the transition state of the gas-phase abstraction HfF4 + SiCl3 → HfF3 + SiCl3F, doublet path by ωB97X-D3(BJ) -> net spin population on the first reactant's atoms 0.09